Simulation summary

* Pb3Si2C3 in P3m1: LDA mean density of states in a window of roughly ±0.2 eV centred on E_F 0.160 states/eV per atom
* PdWO4 in Cmmm, 2D sheet, 2 layers thick: LDA (remark: doubtful) mean density of states in a window of roughly ±0.2 eV centred on E_F 0.284 states/eV per atom
* Nb2Mn, thin (0001)-oriented layer, ~11 Å slab cut parallel to the {111} planes of the cubic parent structure: PBE mean density of states in a window of roughly ±0.2 eV centred on E_F 1.024 states/eV per atom
* Hf2TeSe3 in P-3m1, 2D sheet, 1L: LDA (remark: doubtful) mean density of states in a window of roughly ±0.2 eV centred on E_F 0.102 states/eV per atom
* (010) WGeSi surface in Cmmm, slab thickness = 12.1 Å: PBE mean density of states in a window of roughly ±0.2 eV centred on E_F 0.485 states/eV per atom
* RhPtPb4 in Cmme, (110) surface, 5.1 Å film: PBE mean density of states in a window of roughly ±0.2 eV centred on E_F 0.690 states/eV per atom
* (100) AgCuIn4 surface in I422, slab thickness = 6.8 Å: PBEsol mean density of states in a window of roughly ±0.2 eV centred on E_F 0.397 states/eV per atom
* (100) BaNiS2 surface in P4/nmm, slab thickness = 10.8 Å: r²SCAN mean density of states in a window of roughly ±0.2 eV centred on E_F 0.516 states/eV per atom
* (110) Ta2NbC3 surface in I4/mmm, slab thickness = 8.9 Å: PW91 mean density of states in a window of roughly ±0.2 eV centred on E_F 0.348 states/eV per atom
* BaAl4 in I4/mmm, (100) surface, 13.6 Å film: r²SCAN mean density of states in a window of roughly ±0.2 eV centred on E_F 0.329 states/eV per atom
* PrAg2Si2 in I4/mmm, (100) surface, 4.2 Å film: PBE mean density of states in a window of roughly ±0.2 eV centred on E_F 1.361 states/eV per atom, DOS spin polarization near E_F 65.96 %, largest local magnetic moment (spin contribution) 2.123 μB
* (010) TiGe2 surface in Immm, slab thickness = 8.8 Å: PBEsol (remark: doubtful) mean density of states in a window of roughly ±0.2 eV centred on E_F 0.464 states/eV per atom
* RuNiSnSi in Pmn21, (100) surface, 5.5 Å film: r²SCAN mean density of states in a window of roughly ±0.2 eV centred on E_F 0.542 states/eV per atom
* TiNbSi4 in Amm2, (010) surface, 3.5 Å film: PBE mean density of states in a window of roughly ±0.2 eV centred on E_F 0.946 states/eV per atom
* (101) FeCu4Al5 surface in P4/mmm, slab thickness = 8.6 Å: LDA (remark: doubtful) mean density of states in a window of roughly ±0.2 eV centred on E_F 0.430 states/eV per atom
* Ni2GeSi in Pmc21, (010) surface, 5.7 Å film: PBE mean density of states in a window of roughly ±0.2 eV centred on E_F 0.650 states/eV per atom
* (0001) Cs surface in P6_3/mmc, slab thickness = 8.8 Å: PBEsol mean density of states in a window of roughly ±0.2 eV centred on E_F 1.197 states/eV per atom
* (100) MoPtNi surface in Imm2, slab thickness = 4.0 Å: PBEsol mean density of states in a window of roughly ±0.2 eV centred on E_F 1.209 states/eV per atom
* AlNi, thin (110)-oriented layer, thickness ≈ 10 Å: PBE mean density of states in a window of roughly ±0.2 eV centred on E_F 0.491 states/eV per atom
* WMo, thin (001)-oriented layer, roughly 10 Å in thickness, a {211} face of the cubic parent, outermost tungsten substituted with niobium: r²SCAN mean density of states in a window of roughly ±0.2 eV centred on E_F 0.619 states/eV per atom
* CaLi2 in I4/mmm, (100) surface, 13.3 Å film: PW91 mean density of states in a window of roughly ±0.2 eV centred on E_F 0.767 states/eV per atom
* NbSSe in R3m, 2D sheet, 2 layers thick: PBE+D2 mean density of states in a window of roughly ±0.2 eV centred on E_F 0.893 states/eV per atom
* CdI2-type PtSe2: LDA mean density of states in a window of roughly ±0.2 eV centred on E_F 0.248 states/eV per atom
* (110) IrCuAl2 surface in Cmme, slab thickness = 8.7 Å: PBE+rVV10L mean density of states in a window of roughly ±0.2 eV centred on E_F 0.388 states/eV per atom